Computed values

1. Mo3SSe5 (Cm), sheet, 3 layers: PBE+D3(BJ) average nearest-neighbour interatomic distance 2.483 Å, distance between the outermost atomic planes 16.04 Å, avg. interlayer spacing 6.318 Å